CuAlSTe [Cc, monoclinic], +1% biaxial strain parallel to (001) by r²SCAN => volume 22.6 Å³/atom
CaAlGeH [P3m1, trigonal] by SevenNet-l3i5 (machine-learned potential) (remark: without LO-TO splitting) => top optical phonon 1332 cm-1
Sr3AlPO3 [P63/mmc] by SevenNet-0 (machine-learned potential) => elastic constant C44 17.63 GPa, Poisson's ratio (Hill average) 0.282, longitudinal speed of sound in a polycrystal 4.377 km/s, transverse speed of sound in a polycrystal 2.413 km/s, elastic Debye temperature 285.6 K
Y₂LuCrO [P4/mmm, tetragonal], pressurized to 15 GPa by HSE => lowest optical phonon at the zone centre (negative if imaginary) 109.6 cm⁻¹
BaLa3Pd [I4mm] by HSE => density of states within about 0.2 eV of the Fermi level 1.518 states/eV per atom
HfTi₃Mo₂Pt₂ [I4mm, tetragonal], +2.4% (110) biaxial strain, out-of-plane dimension fixed by r²SCAN (remark: without LO-TO splitting) => top optical phonon 274 cm-1
MgSnBr₆ [R3̄, rhombohedral], +1.5% biaxial strain parallel to (0001) by r²SCAN => volume 29.5 Å³/atom
BaCa₂I₄Br₂ [C2, monoclinic] by PET-MAD-S 1.6 (machine-learned potential) => shear modulus (Hill average) 6.53 GPa, Young's modulus (Hill average) 17.58 GPa, highest zone-centre vibration of the computed cell 199.6 cm⁻¹, energy of mixing from BaCa2Br6 and BaCa2I6 in the P-31m structure -0.180 meV/atom, Poisson's ratio (Hill average) 0.346, longitudinal speed of sound in a polycrystal 2.691 km/s
Be₂Zn₂STe₃ [Pmm2, orthorhombic] by mBJ => mean electron mass 0.42 m_e
Na₂GeBr₂Cl₂ [Cmmm, orthorhombic] by HSE => volume 27.6 Å³/atom
Ru₂PtAl₃ [Cmmm, orthorhombic] by MS-B86bl => energy of formation -0.95 eV/atom
BaAu₃Ag₂ [P6/mmm, hexagonal] by GGA-PBEsol (remark: without LO-TO splitting) => top optical phonon 180 cm-1